{"formula": "Ba2CaIn2P4", "sg": "C2/m", "xc": "r2SCAN+rVV10", "phonon free energy Fph(50 K) [meV/atom]": 30, "phonon free energy Fph(100 K) [meV/atom]": 25, "phonon free energy Fph(200 K) [meV/atom]": 3, "phonon free energy Fph(298 K) [meV/atom]": -29, "phonon free energy Fph(600 K) [meV/atom]": -170, "phonon free energy Fph(1000 K) [meV/atom]": -416}
{"formula": "gamma-TiCu", "xc": "DFT (r2SCAN)", "phonon free energy Fph(50 K) [meV/atom]": 36, "phonon free energy Fph(100 K) [meV/atom]": 33, "phonon free energy Fph(200 K) [meV/atom]": 18, "phonon free energy Fph(298 K) [meV/atom]": -8, "phonon free energy Fph(600 K) [meV/atom]": -129, "phonon free energy Fph(1000 K) [meV/atom]": -349}
{"formula": "hexagonal Yb₂Sn", "sg": "P6₃/mmc, #194", "xc": "DFT (r2SCAN)", "phonon free energy Fph(50 K) [meV/atom]": 13, "phonon free energy Fph(100 K) [meV/atom]": 4, "phonon free energy Fph(200 K) [meV/atom]": -30, "phonon free energy Fph(298 K) [meV/atom]": -77, "phonon free energy Fph(600 K) [meV/atom]": -264, "phonon free energy Fph(1000 K) [meV/atom]": -572}
{"formula": "cubic Hf₆Al₂N", "sg": "Fm3̄m, #225", "xc": "DFT (r2SCAN)", "phonon free energy Fph(50 K) [meV/atom]": 33, "phonon free energy Fph(100 K) [meV/atom]": 28, "phonon free energy Fph(200 K) [meV/atom]": 8, "phonon free energy Fph(298 K) [meV/atom]": -23, "phonon free energy Fph(600 K) [meV/atom]": -160, "phonon free energy Fph(1000 K) [meV/atom]": -401}
{"formula": "Sc4BiS2", "sg": "Cmcm", "xc": "DFT (r2SCAN)", "phonon free energy Fph(50 K) [meV/atom]": 37, "phonon free energy Fph(100 K) [meV/atom]": 34, "phonon free energy Fph(200 K) [meV/atom]": 18, "phonon free energy Fph(298 K) [meV/atom]": -9, "phonon free energy Fph(600 K) [meV/atom]": -132, "phonon free energy Fph(1000 K) [meV/atom]": -354}
{"formula": "rhombohedral MgS", "sg": "R3m, #160", "xc": "DFT (r2SCAN)", "phonon free energy Fph(50 K) [meV/atom]": 46, "phonon free energy Fph(100 K) [meV/atom]": 44, "phonon free energy Fph(200 K) [meV/atom]": 31, "phonon free energy Fph(298 K) [meV/atom]": 10, "phonon free energy Fph(600 K) [meV/atom]": -97, "phonon free energy Fph(1000 K) [meV/atom]": -297}
{"formula": "ZnGaON", "sg": "Pca21", "xc": "DFT (r2SCAN)", "phonon free energy Fph(50 K) [meV/atom]": 68, "phonon free energy Fph(100 K) [meV/atom]": 67, "phonon free energy Fph(200 K) [meV/atom]": 58, "phonon free energy Fph(298 K) [meV/atom]": 42, "phonon free energy Fph(600 K) [meV/atom]": -42, "phonon free energy Fph(1000 K) [meV/atom]": -209}
{"formula": "triclinic BiMnO(AsO₄)", "sg": "P1̄, #2", "xc": "r2SCAN+U", "phonon free energy Fph(50 K) [meV/atom]": 64, "phonon free energy Fph(100 K) [meV/atom]": 62, "phonon free energy Fph(200 K) [meV/atom]": 50, "phonon free energy Fph(298 K) [meV/atom]": 31, "phonon free energy Fph(600 K) [meV/atom]": -65, "phonon free energy Fph(1000 K) [meV/atom]": -247}